First-principles data

## germanium selenide in Cmcm, No. 63
r2SCAN+rVV10 results
average Bader charge of Ge: 0.72 e
average Bader charge of Se: -0.72 e

## MgInVO4 in P4122
r2SCAN+U results
average Bader charge of Mg: 1.76 e
average Bader charge of In: 1.86 e
average Bader charge of V: 1.96 e
average Bader charge of O: -1.39 e

## PbCs2F4 in I4/mmm, No. 139
r2SCAN meta-GGA results
average Bader charge of Cs: 0.91 e
average Bader charge of Pb: 1.56 e
average Bader charge of F: -0.84 e

## Tl3CeSb3Se8 in R-3m
r2SCAN+rVV10 results
average Bader charge of Tl: 0.55 e
average Bader charge of Ce: 1.82 e
average Bader charge of Sb: 1.04 e
average Bader charge of Se: -0.83 e

## Sr2CaSn8 in C2/m
r2SCAN meta-GGA results
average Bader charge of Sr: 1.37 e
average Bader charge of Ca: 1.38 e
average Bader charge of Sn: -0.51 e

## GeCl2·2H2O in P2_1/c, No. 14
r2SCAN+rVV10 results
average Bader charge of Ge: 1.22 e
average Bader charge of O: -1.26 e
average Bader charge of H: 0.64 e
average Bader charge of Cl: -0.64 e

## Ga2Cu2Ni3 in C2/m, No. 12
r2SCAN meta-GGA results
average Bader charge of Ni: -0.18 e
average Bader charge of Cu: -0.06 e
average Bader charge of Ga: 0.33 e

## C7H5BrO2 in C2/c, No. 15
r2SCAN+rVV10 results
average Bader charge of C: 0.22 e
average Bader charge of H: 0.20 e
average Bader charge of O: -1.24 e
average Bader charge of Br: -0.07 e

## Y3Mn2Ni7 in R-3m
r2SCAN meta-GGA results
average Bader charge of Y: 1.56 e
average Bader charge of Mn: 0.23 e
average Bader charge of Ni: -0.73 e

## ZnY3C in Pnma, No. 62
r2SCAN meta-GGA results
average Bader charge of Y: 1.55 e
average Bader charge of Zn: -2.25 e
average Bader charge of C: -2.41 e

## Ba3GeO in Imma, No. 74
r2SCAN+rVV10 results
average Bader charge of Ba: 1.21 e
average Bader charge of Ge: -2.14 e
average Bader charge of O: -1.49 e

## At4Cl in P1, No. 1
r2SCAN+rVV10 results
average Bader charge of At: 0.13 e
average Bader charge of Cl: -0.52 e

## PtIrGe in F-43m, No. 216
r2SCAN meta-GGA results
average Bader charge of Ir: -0.38 e
average Bader charge of Pt: -0.47 e
average Bader charge of Ge: 0.86 e

## GaZn2Ni5 in I4/mmm, No. 139
r2SCAN meta-GGA results
average Bader charge of Ni: -0.18 e
average Bader charge of Zn: 0.23 e
average Bader charge of Ga: 0.42 e

## PdGd2SrO5 in P4/mbm, No. 127
r2SCAN meta-GGA results
average Bader charge of Sr: 1.62 e
average Bader charge of Gd: 2.10 e
average Bader charge of Pd: 0.73 e
average Bader charge of O: -1.31 e

## SrMgMn(PO4)2 in P-1
r2SCAN+U results
average Bader charge of Sr: 1.71 e
average Bader charge of Mg: 1.78 e
average Bader charge of Mn: 1.57 e
average Bader charge of P: 3.87 e
average Bader charge of O: -1.60 e

## Y2CuO4 in Cmce
r2SCAN meta-GGA results
average Bader charge of Y: 2.21 e
average Bader charge of Cu: 1.03 e
average Bader charge of O: -1.36 e

## CuBi2SbSe5 in Cmc2_1, No. 36
r2SCAN+rVV10 results
average Bader charge of Bi: 1.08 e
average Bader charge of Cu: 0.43 e
average Bader charge of Sb: 0.97 e
average Bader charge of Se: -0.71 e

## Cs2KBP2 in C2/m
r2SCAN+rVV10 results
average Bader charge of Cs: 0.75 e
average Bader charge of K: 0.76 e
average Bader charge of B: -1.06 e
average Bader charge of P: -0.60 e

## Pu3KCs4O12 in I4/m, No. 87
r2SCAN+U results
average Bader charge of Cs: 0.86 e
average Bader charge of K: 0.87 e
average Bader charge of Pu: 2.71 e
average Bader charge of O: -1.04 e

## NaTl3Se2O8 in P-3m1, No. 164
r2SCAN meta-GGA results
average Bader charge of Na: 0.91 e
average Bader charge of Tl: 0.83 e
average Bader charge of Se: 2.93 e
average Bader charge of O: -1.16 e

## AlZn2Zr3 in P4/mmm, No. 123
r2SCAN meta-GGA results
average Bader charge of Zr: 0.95 e
average Bader charge of Zn: -1.01 e
average Bader charge of Al: -0.82 e

## GaSO4F in C2/c, No. 15
r2SCAN meta-GGA results
average Bader charge of Ga: 2.20 e
average Bader charge of S: 4.15 e
average Bader charge of O: -1.40 e
average Bader charge of F: -0.75 e

## W2RhPt2 in C2/m
r2SCAN meta-GGA results
average Bader charge of W: 0.81 e
average Bader charge of Rh: -0.36 e
average Bader charge of Pt: -0.63 e